DFT results

Ni1 Pd1 Ti2 [#6] by RPA@r2SCAN (remark: doubtful: it includes the strain energy of another functional's geometry) -> mixing energy relative to NiTi and PdTi in the P21/m structure 34.17 meV per atom